Simulation summary

| compound | symmetry | system | functional | remark | result |
|---|---|---|---|---|---|
| HfC | Fm-3m | Mo migration by the vacancy mechanism, on Hf's site, paired with a vacancy of Hf | DFT-r2SCAN | this method missed its lab check; a lower path may be missing | activation energy of diffusion at a fixed vacancy concentration 4.96 eV |
| amorphous Ga2O3 (a-Ga2O3) | - | Ga atom (bonded to 4 O; 1.76 Å from the defect) at an O vacancy (charge +2; the missing O was bonded to 3 Ga; nearest metals Ga at 1.7 Å, Ga at 2.0 Å, Ga at 2.8 Å, Ga at 3.3 Å and Ga at 3.3 Å) | DFT-r2SCAN | such values missed their lab check; a learned potential made the glass; includes a lasting rearrangement of the glass; the sign means little, as η is near 1 | ⁷¹Ga NMR quadrupolar coupling parameter C_Q 15.1 MHz; asymmetry η_Q of the quadrupole coupling tensor 0.90 |
| amorphous In-Zn-O with In:Zn = 2:1 | - | O atom (bonded to 2 In and 1 Zn at 1.95 to 2.09 Å), defect-free, melt-quenched sample 5 | DFT-r2SCAN | such values missed their lab check; a learned potential made the glass | ¹⁷O quadrupole coupling C_Q (eQV_zz/h) 5.01 MHz; asymmetry η_Q of the quadrupole coupling tensor 0.52 |
| Si(100)-(2×1), with one H on each dimer atom | - | reaction Si-H* + W(NtBu)2(NMe2)2 → Si-NMe2* + WH(NtBu)2(NMe2) (ligand's swap with surface hydrogen), 1.18 nm² cell | r2SCAN+rVV10 | - | outward dipole change Δμ per cell (TS − initial surface) 0.52 e Å; Hirshfeld (stockholder) charge of the reacting Si atom in the transition structure 0.10 e; Hirshfeld (stockholder) charge of the reacting H atom in the transition structure -0.10 e; Hirshfeld (stockholder) charge of the reacting W atom in the transition structure 0.84 e; Hirshfeld (stockholder) charge of the reacting N atom in the transition structure -0.19 e; outward dipole moment change Δμ per cell after the reaction step, relative to the surface before it, excluding any gas-phase product 0.18 e Å |
| antiferrodistortive strontium titanate | - | Au_Ti, total magnetic moment 0 μB for q = +1 and 1 μB for q = 0 | HSE06 + one-dimensional multiphonon theory | one charge is never the lowest (negative U); the carrier changes its orbital on the way; depends on the cell's size; may include a distortion of the host itself; from an extrapolated curve; other routes probably dominate; such values missed their lab check badly, and real capture can be far faster | direct MPE electron capture cross section at 300 K (initial charge +1) 1.8e-16 cm²; direct MPE electron capture cross section at 150 K (initial charge +1) 3.1e-16 cm²; direct MPE electron capture cross section at 450 K (initial charge +1) 1.3e-16 cm²; electron capture coefficient C_n at 300 K by direct multiphonon capture, initial charge state +1 2.1e-09 cm³/s; activation energy of the electron capture cross-section near 300 K, charge state +1 -0.02 eV |
| c-boron nitride | - | Be_B-Be_B complex, global-minimum configuration found for each charge state | HSEsol | the spin is unsure; not checked against measurements | charge-state transition level (0/-) referenced to the VBM 0.18 eV; shift per unit pressure of the (0/-1) defect level measured from the valence band edge, E_T − E_V 1 meV/GPa; pressure coefficient of the (0/-1) transition level relative to the conduction band, as depth below the CBM 3 meV/GPa |
| reaction H2* → 2 H* on Al/Cu-terminated θ-CuAl2(101) | - | - | optB88-vdW//rev-vdW-DF2 | not checked against measurements | ΔE of reaction with adsorbates at infinite separation -0.41 eV |
| surface reaction SiH2I2* → SiH2I* + I* on the silicon-terminated (111) face of C54-phase TiSi2 at an initial N(CH3)2 coverage of 3.7 per nm² | - | cell cross-section 1.36 nm^2 | harmonic transition-state theory on RPBE//rev-vdW-DF2 | the layer rearranges into a higher form than its reference, and a lower one may exist | log10 of the backward rate constant in site⁻¹ s⁻¹ at 300 °C and unit coverages 4.7 |
| clean (-111) face of HfO2 in the monoclinic phase | - | C atom (in C9H24HfN3; bonded to 3 H and N; C-N 1.46 Å) of the adsorbed product of the step Hf(NEtMe)4 → Hf(NEtMe)3* + NEtMe*, adsorption density 0.76 nm⁻² | HSE06 ΔSCF on r2SCAN+rVV10 geometries | not checked against measurements; the product may have lower forms | C 1s CLS referenced to C bonded to 3 H and N in free Hf(NMeEt)4, average of 4 like atoms -0.35 eV |
| gaseous W(C10H18F4P2)(CO)5 (C10H18F4P2 has SMILES CC(C)(C)P1C(F)(F)P(C(C)(C)C)C1(F)F) | - | from the crystal with space group P21/c, 8 formula units per primitive cell | rev-vdW-DF2 | - | μ 5.72 D; mean r(W–C) 2.039 Å; mean r(W–P) 2.501 Å |
| bare anatase TiO2(101) | - | N atom (bonded to 3 Si) of intact adsorbed trisilylamine, coverage 0.86 per nm² | r2SCAN ΔSCF on r2SCAN+rVV10 geometries | not checked against measurements; at best metastable, as a reacted form is lower | shift in N 1s core ionisation energy relative to nitrogen attached to 3 Si in SiH3(NSi2H6) gas -0.32 eV; N 1s initial-state shift vs. N bound to 3 Si in SiH3(NSi2H6)(g) 0.85 eV; electronic relaxation part of the nitrogen 1s XPS shift, referenced to N attached to 3 Si in SiH3(NSi2H6) vapour -1.17 eV |
| pristine α-Al2O3(0001) | - | F atom (bonded to C; one of 4 alike) of intact adsorbed hexafluoroacetylacetone (enol), adsorption density 0.73 nm⁻² | PBEsol ΔSCF on r2SCAN+rVV10 geometries | not checked against measurements; at best metastable, as a reacted form is lower; a bond of the surface opens | core-level F 1s binding-energy shift (relative to F bonded to C in gaseous Hhfac, a weighted mean over 5 such atoms) -0.37 eV |
| 2×2 In adatom structure of clean InN(0001) | - | reaction NH3(g) → NH2* + H* (dissociative adsorption; NH2 goes to the In rest atom and H to the In adatom) at an adatom and the nearest rest atom (bare In and bare In), periodic surface cell, 1.30 nm² | r2SCAN+rVV10 | not checked against measurements | binding energy before reaction (negative if bound) -1.42 eV |
| clean Ge(001)-2×1 | - | band of the wag of PH2 bonded to Ge (one mode per cell) at the reacting site after the step PH3(g) → PH2* + H* (at the two atoms of one dimer (bare Ge and bare Ge)), 2.6 nm² cell | r2SCAN+rVV10 | not checked against measurements; the product may have lower forms | surface-normal component of the infrared intensity per cell 1.1 km/mol |
| Ni2Al3 | P-3m1 | dissolved Pt, rich limits set by the pure elements or spontaneous vacancies, ignoring other compounds | optB86b-vdW on r2SCAN geometries | the same calculation in r2SCAN missed its lab check; this route is in doubt | equilibrium activation energy Q for diffusion via Al vacancies in the Ni-rich limit, measured from its lowest-energy site 3.01 eV; equilibrium activation energy Q for diffusion via Al vacancies in the Al-rich limit, measured from its lowest-energy site 6.61 eV |
| antipolar orthorhombic (Pbca) ZrO2 with uncompensated vacancies on 1.56% of the O sites | - | clamped to the polar phase's (111) plane at 0% biaxial strain, in its own lowest orientation, Zr32O63 cell | DFT-PBEsol | not checked against measurements | theoretical VBM–CBM gap (counting any defect levels) 1.3 eV |
| gas-phase abstraction Rh(EtCp)(chd) + OH → Rh(cyclo[CH2CHCHCHCHCH])(EtCp) + H2O | - | chd: 1,3-cyclohexadiene | ωB97M-V//ωB97X-D3(BJ) | - | quantum tunnelling correction factor at 100 °C from the Eckart model for the highest transition state 1; quantum tunnelling correction factor at 200 °C from the Eckart model for the highest transition state 1; quantum tunnelling correction factor at 300 °C from the Eckart model for the highest transition state 1; quantum tunnelling correction factor at 400 °C from the Eckart model for the highest transition state 1 |
| initially bare Cu2O(111) after substitution of 4.8 O per nm², each by 2 Cl | - | 1.24 nm^2 surface supercell | r2SCAN+rVV10 | a rebuilt layer, which a real surface needn't reach | total number of ruptured back bonds in the cell 13 |
| V_O–H pair near the amorphous Al2O3/β-Ga2O3(-201) heterointerface | - | z = 3.1 Å into amorphous Al2O3, with z = 0 at interface 1 | DFT-HSE06 | one site in one model | total spin magnetic moment (q = +1) 0.00 μ_B; shortest bond distance from the H atom, to a neighbouring Al, charge state +1 1.730 Å; partial charge of the hydrogen atom from intrinsic atomic orbitals, charge state +1 -0.28 e |
| zinc-blende GaP | F-43m | Pd on Ga's site, charge 0, spin 3/2, about Td symmetry, nucleus: Ga with 4 P at 2.36 Å, 5.45 Å from the atom with the most spin, mean of 6 alike | r2SCAN on HSE06 geometries | the ground state is unsure | net spin within the atom's Voronoi cell 0.000 electrons |
| the aqueous cleavage of the Si-O bond of Si(OH)3-OH by HF2⁻ | - | 6 further explicit waters, etchant at 1 mol/L, associative path | LC-ωPBE-D3(BJ)/SMD//B3LYP-D4 | this method missed its lab check | activation free energy at 25 °C (largest rise from the reactants or any earlier minimum) 54.0 kJ mol⁻¹; log10 of the pseudo-first-order Eyring rate constant per bond in s⁻¹ at 25 °C and 1 mol/L etchant 3.3 |
| Ge(OGeH3)2(GeH3)-GeH3 + OH⁻ in water, Ge-Ge bond cleavage (cluster model of native-oxide-capped germanium) | - | associative pathway, 3 additional explicit waters, etchant concentration 1 mol/L | ωB97M-V/SMD//B3LYP-D4 | this method missed its lab check | Gibbs free energy of the product complex relative to the separated reactants at 25 °C -2.0 kJ mol⁻¹ |
| amorphous In-Ga-O with In:Ga = 3:1 | - | O atom (bonded to 2 In and 1 Ga; 2.87 Å from the defect) at interstitial H (charge +1; as a hydroxyl; nearest metals In at 2.4 Å, In at 2.6 Å, Ga at 2.8 Å, In at 2.8 Å and In at 3.0 Å) | HSE06 on r2SCAN geometries | such values missed their lab check; a learned potential made the glass; includes a lasting rearrangement of the glass | ¹⁷O quadrupole coupling C_Q (eQV_zz/h) -2.92 MHz |
| Si-H bond breaking by aqueous OH⁻ etchant on silicon (SiH(SiH3)2-H cluster model) | - | associative pathway, 2 additional explicit waters, etchant concentration 1 mol/L | LC-ωPBE-D3(BJ)/SMD//B3LYP-D4 | this method missed its lab check; no saddle was found, so a constrained structure stands in for it | Gibbs energy of the Si–H cleavage transition state (TS2) at 25 °C measured from the reactants at infinite separation 58.3 kJ mol⁻¹ |
| WS2 | - | recoiling W atom, 2H polytype, bonded to 6 S, 150-atom cell at 0 K, at r2SCAN+rVV10's lattice, kicked about 3° off the line of one of its bonds, towards that neighbour, 3° from pointing at a bonded neighbour, 130° from the c axis, on a line that passes 0.1 Å from the S atom 2.4 Å ahead, one trajectory after a recoil of 27.1 eV | DFT-r2SCAN | not checked against measurements | maximum potential energy along the trajectory relative to the perfect crystal 21.53 eV |
| short-circuited TaN(111)/Pca2_1-Hf0.5Zr0.5O2(001)/TaN(111) heterostructure with each electrode terminated by its Ta plane | - | 8 cation planes thick, ordered alloy, rock-salt TaN strained to fit the film, abrupt single-domain model, polarization counted from cubic fluorite, with 1/2 F added for each outermost cation at its top interface | RPBE on r2SCAN+rVV10 geometries | not checked against measurements; an electrode reconstructed | Δ[(φ_n,top + φ_n,bottom)/2] between polarization states (up − down) -0.59 eV; energy per unit area for upward polarization relative to downward -0.06 J m⁻² |
| single Ti adatom at a close-packed step of Ta(110) | - | - | DFT-PBEsol | functionals disagree on its spin | adatom energy at the step bottom relative to the terrace -1.070 eV |
| adsorbate-free W (110) facet | - | surface W atom (bonded to H and 10 W; level with the adsorbate-free surface's top heavy atom; one of 2 alike) beside the adsorbed product of the step Et* → CH2=CH2* + H* (earlier: Et is adsorbed alone), adsorption density 0.88 nm⁻² | PBEsol ΔSCF on r2SCAN+rVV10 geometries | its lab check passed, but had no case like this; the product may have lower forms | binding energy of the W 4f7/2 photoemission line (zero at the Fermi level, calibrated using one measured line) 31.20 eV; XPS chemical shift of W 4f7/2 from the substrate component -0.20 eV |
| non-crystalline GeSe | - | reaction Ge-Ge + H2 → Ge-H + H-Ge of one molecule with one Ge-Ge bond, attack on Ge bonded to 2 Se and 2 Ge at one representative 2.55 Å bond, displacing Ge bonded to 3 Se and 1 Ge at 105°, 115° and 132° to the breaking bond | rev-vdW-DF2 on r2SCAN+rVV10 geometries | not checked against measurements; a learned potential made the glass; includes a lasting rearrangement of the glass | energy of the pre-reaction complex relative to the gas-phase molecule and the bare glass 0.50 eV |
| dissociation of adsorbed Ni(CH2CHCH2)2 into adsorbed Ni(CH2CHCH2) and CH2CHCH2 on the Al/Ni-terminated NiAl(110) surface bearing 2.1 CH3CH(CH2)CH3 per nm² | - | cell cross-section 0.94 nm^2 | optB88-vdW//rev-vdW-DF2 | the same calculation in rev-vdW-DF2 missed its lab check on clean surfaces' barriers | activation barrier relative to the adsorbed reactant 0.05 eV; apparent activation barrier, referenced to the gas-phase reactant -0.81 eV; transition-state energy relative to that on the clean surface, both referenced to the gas phase 0.14 eV |
| adsorbate-free Al (111) facet | - | Si atom (in Cl5Si2; bonded to 3 Cl and Si) of reacted Si2Cl6 (split into Cl5Si2 (on Al) and Cl (on Al)), adsorption density 0.91 nm⁻² | r2SCAN on r2SCAN+rVV10 geometries | other products may be lower | ground-state Bader charge of Si 2.05 e |
| baddeleyite (zirconia) | - | Al_Zr-Hf_Zr complex, charge 0, spin 1/2, about C1 symmetry, nucleus: O with 3 Zr at 2.05 to 2.20 Å, 2.76 Å from the atom with the most spin | DD-PBE0 on HSE06 geometries | a lower, rearranged state exists; the sign means little, as η is near 1 | ¹⁷O quadrupole coupling constant 1.05 MHz |